First-principles data

Al4PAs3 (I-42m) | PBE | density 3.311 g/cm³ | mean distance to the nearest neighbour 2.428 Å | lattice constant a 5.672 Å | lattice constant c 11.34 Å | mean distance from the Al site to its 4 nearest neighbours 2.456 Å
Y2MnCoPb2 (P-4m2, No. 115) | PET-OMat-S (machine-learned potential) | formation energy -0.21 eV per atom
Cd2SeTe (R-3m, No. 166) | revPBE | calculated band gap 0.00 eV
SrPbHf2O6 (P4/mmm) | SevenNet-0 (machine-learned potential) (remark: without LO-TO splitting) | highest zone-center phonon frequency 760 cm⁻¹
Ce2RuAlO6 (P4/mmm, No. 123), pressure: 10 GPa | PET-OMat-S (machine-learned potential) | volume 11.0 Å³ per atom
RePdAgIn (F-43m, No. 216), lattice parameters set to MnPdAgIn values | PBEsol | lowest optical phonon at the zone centre (negative if imaginary) 108.0 cm⁻¹
VMoN2 (P-3m1, No. 164), +1.5% biaxial strain parallel to (0001) | PBEsol | density of states within about 0.2 eV of the Fermi level 0.480 states/eV per atom | mean Fermi velocity 4.808 10⁵ m/s | energy relative to the unstrained cell 9.033 meV/atom | mean in-plane stress, positive in tension 10.29 GPa
B2Te5 (I4/m, No. 87) | SCAN | volume 26.9 Å³ per atom